Computed values

crystal, space group, case, theory, result
monoclinic SnHgLi2SeTe3, "Cm, no. 8", -, DFT (LDA), volume per atom 29 A^3/atom
Ba2Ag2S2Se, C2/m, -1.5% biaxial strain in the (001) plane, DFT-PBEsol, lowest optical-branch frequency at the BZ center (negative for an imaginary mode) 55.09 cm-1